Calculated properties

| formula | symmetry | method | result |
|---|---|---|---|
| CuLaBr$_{4}$ | C2/c | r2SCAN+rVV10 | 5d-projected electron count per La site in the occupied bands 1.6; 4f-projected electron count per La site in the occupied bands 0.2; centre of gravity of the occupied La 4f states with respect to the top of the valence band -2.27 eV; 3d-projected electron count per Cu site in the occupied bands 9.8; centre of gravity of the occupied Cu 3d states with respect to the top of the valence band -0.87 eV; 4p-projected electron count per Br site in the occupied bands 5.4 |
| BiGaCr2S6 | P21/m | DFT-r2SCAN | 6s-projected electron count per Bi site in the occupied bands 1.9; centre of gravity of the occupied Bi 6s states with respect to the top of the valence band -10.36 eV; 6p-projected electron count per Bi site in the occupied bands 2.2; 4s-projected electron count per Ga site in the occupied bands 1.0; centre of gravity of the occupied Ga 4s states with respect to the top of the valence band -7.80 eV; 4p-projected electron count per Ga site in the occupied bands 1.7 |
| NiY$_{2}$Te | R3m | r2SCAN+rVV10 | 5p-projected electron count per Te site in the occupied bands 4.6; centroid of the occupied Te 5p PDOS (E$_{F}$ = 0) -3.53 eV |
| Ti$_{2}$CBi | P6$_{3}$/mmc | DFT-r2SCAN | 6p-projected electron count per Bi site in the occupied bands 3.5; centroid of the occupied Bi 6p PDOS (E$_{F}$ = 0) -3.80 eV |
| HgI$_{3}$ | C2 | r2SCAN+rVV10 | 5d-projected electron count per Hg site in the occupied bands 10; centre of gravity of the occupied Hg 5d states with respect to the top of the valence band -6.31 eV; 5p-projected electron count per I site in the occupied bands 5.3; centre of gravity of the occupied I 5p states with respect to the top of the valence band -1.72 eV |
| NiCr$_{3}$ | Cmmm | DFT-r2SCAN | 3d-projected electron count per Cr site in the occupied bands 5.1; centroid of the occupied Cr 3d PDOS (E$_{F}$ = 0) -2.44 eV; 3d-projected electron count per Ni site in the occupied bands 8.8; centroid of the occupied Ni 3d PDOS (E$_{F}$ = 0) -2.01 eV |
| half-Heusler RuNbSb | F$\bar{4}$3m | DFT-r2SCAN | 4d-projected electron count per Nb site in the occupied bands 4.1; centre of gravity of the occupied Nb 4d states with respect to the top of the valence band -2.08 eV; 4d-projected electron count per Ru site in the occupied bands 7.5; centre of gravity of the occupied Ru 4d states with respect to the top of the valence band -2.38 eV; 5s-projected electron count per Sb site in the occupied bands 1.4; centre of gravity of the occupied Sb 5s states with respect to the top of the valence band -10.06 eV |
| tetragonal W$_{2}$GdNaO$_{8}$ | I$\bar{4}$ | DFT-r2SCAN | 2p-projected electron count per O site in the occupied bands 4.8; centre of gravity of the occupied O 2p states with respect to the top of the valence band -2.14 eV |
| AgGa$_{2}$O$_{6}$As | C2/c | DFT-r2SCAN | 4s-projected electron count per As site in the occupied bands 0.5; centre of gravity of the occupied As 4s states with respect to the top of the valence band -9.87 eV; 4p-projected electron count per As site in the occupied bands 1.2; centre of gravity of the occupied As 4p states with respect to the top of the valence band -5.99 eV; 2p-projected electron count per O site in the occupied bands 5.0; centre of gravity of the occupied O 2p states with respect to the top of the valence band -3.36 eV |
| Pd13Ga2 | P-1 | DFT-r2SCAN | 4d-projected electron count per Pd site in the occupied bands 9.3; centroid of the occupied Pd 4d PDOS (E$_{F}$ = 0) -2.53 eV; 4s-projected electron count per Ga site in the occupied bands 1.1; centroid of the occupied Ga 4s PDOS (E$_{F}$ = 0) -7.14 eV; 4p-projected electron count per Ga site in the occupied bands 2.0; centroid of the occupied Ga 4p PDOS (E$_{F}$ = 0) -3.89 eV |
| C$_{26}$H$_{20}$B$_{2}$Br$_{2}$N$_{4}$O$_{4}$ | P$\bar{1}$ | r2SCAN+rVV10 | 2p-projected electron count per C site in the occupied bands 2.8; centre of gravity of the occupied C 2p states with respect to the top of the valence band -4.70 eV; 1s-projected electron count per H site in the occupied bands 0.6; centre of gravity of the occupied H 1s states with respect to the top of the valence band -5.73 eV; 2p-projected electron count per B site in the occupied bands 1.3; centre of gravity of the occupied B 2p states with respect to the top of the valence band -4.37 eV |
| Ca4InGe | C2/c | DFT-r2SCAN | 4p-projected electron count per Ge site in the occupied bands 4.0; centroid of the occupied Ge 4p PDOS (E$_{F}$ = 0) -1.79 eV |
| CuCs$_{2}$F$_{5}$ | P4/mmm | DFT-r2SCAN | 5p-projected electron count per Cs site in the occupied bands 6.0; centre of gravity of the occupied Cs 5p states with respect to the top of the valence band -4.96 eV; 3d-projected electron count per Cu site in the occupied bands 8.7; centre of gravity of the occupied Cu 3d states with respect to the top of the valence band -3.35 eV; 2p-projected electron count per F site in the occupied bands 5.7; centre of gravity of the occupied F 2p states with respect to the top of the valence band -1.83 eV |
| Zr$_{6}$Hf$_{3}$O | Cmc2$_{1}$ | DFT-r2SCAN | 5d-projected electron count per Hf site in the occupied bands 2.9; centroid of the occupied Hf 5d PDOS (E$_{F}$ = 0) -1.61 eV; 4d-projected electron count per Zr site in the occupied bands 3.0; centroid of the occupied Zr 4d PDOS (E$_{F}$ = 0) -1.59 eV; 2p-projected electron count per O site in the occupied bands 4.8; centroid of the occupied O 2p PDOS (E$_{F}$ = 0) -7.28 eV |
| C20H30Br2Th | Fmm2 | r2SCAN+rVV10 | 4p-projected electron count per Br site in the occupied bands 5.4; centre of gravity of the occupied Br 4p states with respect to the top of the valence band -2.04 eV |
| SbNSe | P21/c | r2SCAN+rVV10 | 4p-projected electron count per Se site in the occupied bands 4.4; centre of gravity of the occupied Se 4p states with respect to the top of the valence band -2.55 eV |
| GaVNbC | P6$_{3}$mc | DFT-r2SCAN | 4d-projected electron count per Nb site in the occupied bands 4.1; centroid of the occupied Nb 4d PDOS (E$_{F}$ = 0) -3.24 eV; 3d-projected electron count per V site in the occupied bands 3.8; centroid of the occupied V 3d PDOS (E$_{F}$ = 0) -2.60 eV; 4s-projected electron count per Ga site in the occupied bands 1.1; centroid of the occupied Ga 4s PDOS (E$_{F}$ = 0) -6.46 eV |
| MnCdCs$_{2}$Br$_{6}$ | R$\bar{3}$m | r2SCAN+U+rVV10 | 5p-projected electron count per Cs site in the occupied bands 6.0; centre of gravity of the occupied Cs 5p states with respect to the top of the valence band -6.97 eV; 4d-projected electron count per Cd site in the occupied bands 10; centre of gravity of the occupied Cd 4d states with respect to the top of the valence band -7.63 eV; 3d-projected electron count per Mn site in the occupied bands 5.2; centre of gravity of the occupied Mn 3d states with respect to the top of the valence band -3.21 eV |
| Ni$_{2}$Co | C2/m | DFT-r2SCAN | 3d-projected electron count per Co site in the occupied bands 7.7; centroid of the occupied Co 3d PDOS (E$_{F}$ = 0) -2.93 eV; 3d-projected electron count per Ni site in the occupied bands 8.8; centroid of the occupied Ni 3d PDOS (E$_{F}$ = 0) -2.40 eV |
| Ni$_{16}$GeP$_{5}$ | P$\bar{1}$ | DFT-r2SCAN | 3d-projected electron count per Ni site in the occupied bands 8.9; centroid of the occupied Ni 3d PDOS (E$_{F}$ = 0) -2.20 eV; 4s-projected electron count per Ge site in the occupied bands 1.4; centroid of the occupied Ge 4s PDOS (E$_{F}$ = 0) -10.47 eV; 4p-projected electron count per Ge site in the occupied bands 3.3; centroid of the occupied Ge 4p PDOS (E$_{F}$ = 0) -4.93 eV |
| Ga$_{2}$Ir$_{2}$Y | I4/mmm | DFT-r2SCAN | 4d-projected electron count per Y site in the occupied bands 1.8; centroid of the occupied Y 4d PDOS (E$_{F}$ = 0) -3.09 eV; 5d-projected electron count per Ir site in the occupied bands 8.1; centroid of the occupied Ir 5d PDOS (E$_{F}$ = 0) -2.91 eV; 4s-projected electron count per Ga site in the occupied bands 1.1; centroid of the occupied Ga 4s PDOS (E$_{F}$ = 0) -7.28 eV |
| Zr$_{2}$CaTeO$_{8}$ | Cmmm | DFT-r2SCAN | 2p-projected electron count per O site in the occupied bands 5.0; centre of gravity of the occupied O 2p states with respect to the top of the valence band -2.32 eV |
| TiYSi$_{2}$O$_{7}$ | C2 | r2SCAN+U | 4d-projected electron count per Y site in the occupied bands 1.1; centre of gravity of the occupied Y 4d states with respect to the top of the valence band -5.38 eV; 3d-projected electron count per Ti site in the occupied bands 2.0; centre of gravity of the occupied Ti 3d states with respect to the top of the valence band -3.06 eV; 3p-projected electron count per Si site in the occupied bands 0.9; centre of gravity of the occupied Si 3p states with respect to the top of the valence band -6.62 eV |
| Ir$_{2}$YLaP$_{2}$O$_{2}$ | P4mm | DFT-r2SCAN | 5d-projected electron count per Ir site in the occupied bands 7.8; centroid of the occupied Ir 5d PDOS (E$_{F}$ = 0) -4.42 eV; 3p-projected electron count per P site in the occupied bands 3.5; centroid of the occupied P 3p PDOS (E$_{F}$ = 0) -5.40 eV; 2p-projected electron count per O site in the occupied bands 4.8; centroid of the occupied O 2p PDOS (E$_{F}$ = 0) -4.60 eV |
| BaTeF6 | P21/c | DFT-r2SCAN | 5p-projected electron count per Ba site in the occupied bands 6.0; centre of gravity of the occupied Ba 5p states with respect to the top of the valence band -9.35 eV; 5s-projected electron count per Te site in the occupied bands 1.6; centre of gravity of the occupied Te 5s states with respect to the top of the valence band -7.56 eV; 5p-projected electron count per Te site in the occupied bands 1.5; centre of gravity of the occupied Te 5p states with respect to the top of the valence band -4.88 eV |
| CoLa$_{3}$SiS$_{7}$ | P6$_{3}$ | DFT-r2SCAN | 5d-projected electron count per La site in the occupied bands 1.7; 4f-projected electron count per La site in the occupied bands 0.2; centre of gravity of the occupied La 4f states with respect to the top of the valence band -2.86 eV; 3d-projected electron count per Co site in the occupied bands 7.8; centre of gravity of the occupied Co 3d states with respect to the top of the valence band -1.44 eV; 3p-projected electron count per Si site in the occupied bands 2.1 |
| Eu3Pd2Sn2 | Pbcm | DFT-r2SCAN | 5d-projected electron count per Eu site in the occupied bands 1.5; centroid of the occupied Eu 5d PDOS (E$_{F}$ = 0) -2.45 eV; 4f-projected electron count per Eu site in the occupied bands 6.8; centroid of the occupied Eu 4f PDOS (E$_{F}$ = 0) -0.36 eV; 4d-projected electron count per Pd site in the occupied bands 9.3; centroid of the occupied Pd 4d PDOS (E$_{F}$ = 0) -3.16 eV |
| WCuBa$_{2}$O$_{6}$ | C2 | r2SCAN+U | 2p-projected electron count per O site in the occupied bands 5.1; centre of gravity of the occupied O 2p states with respect to the top of the valence band -2.40 eV |
| CuPdY$_{2}$ | P2$_{1}$/m | DFT-r2SCAN | 4d-projected electron count per Y site in the occupied bands 2.0; centroid of the occupied Y 4d PDOS (E$_{F}$ = 0) -2.04 eV; 4d-projected electron count per Pd site in the occupied bands 9.3; centroid of the occupied Pd 4d PDOS (E$_{F}$ = 0) -3.58 eV; 3d-projected electron count per Cu site in the occupied bands 9.7; centroid of the occupied Cu 3d PDOS (E$_{F}$ = 0) -3.26 eV |
| HfTiIrCu | F-43m | DFT-r2SCAN | 5d-projected electron count per Hf site in the occupied bands 3.1; centroid of the occupied Hf 5d PDOS (E$_{F}$ = 0) -3.13 eV; 3d-projected electron count per Ti site in the occupied bands 2.8; centroid of the occupied Ti 3d PDOS (E$_{F}$ = 0) -2.24 eV; 5d-projected electron count per Ir site in the occupied bands 7.9; centroid of the occupied Ir 5d PDOS (E$_{F}$ = 0) -3.73 eV |
| Hf2Co3Zn | R-3m | DFT-r2SCAN | 5d-projected electron count per Hf site in the occupied bands 3.3; centroid of the occupied Hf 5d PDOS (E$_{F}$ = 0) -2.46 eV; 3d-projected electron count per Co site in the occupied bands 7.8; centroid of the occupied Co 3d PDOS (E$_{F}$ = 0) -2.67 eV; 3d-projected electron count per Zn site in the occupied bands 9.9; centroid of the occupied Zn 3d PDOS (E$_{F}$ = 0) -7.54 eV |
| FeY$_{3}$Ge$_{3}$ | C2/m | DFT-r2SCAN | 4d-projected electron count per Y site in the occupied bands 2.1; centroid of the occupied Y 4d PDOS (E$_{F}$ = 0) -2.08 eV; 3d-projected electron count per Fe site in the occupied bands 6.7; centroid of the occupied Fe 3d PDOS (E$_{F}$ = 0) -2.53 eV; 4s-projected electron count per Ge site in the occupied bands 1.4; centroid of the occupied Ge 4s PDOS (E$_{F}$ = 0) -8.73 eV |